First-principles data

r2SCAN predicts that Pb2Os2O7 (Fd-3m) has a formation energy of -1.18 eV per atom. r2SCAN gives Au₂TlP₂ (Cmcm) a formation energy of -0.19 eV per atom. HSE06 gives monoclinic GaAlO₃ a formation energy of -2.56 eV per atom. r2SCAN predicts that Ca₂Y₄NiGaGe₄ (P2₁/m) has a formation energy of -0.77 eV per atom.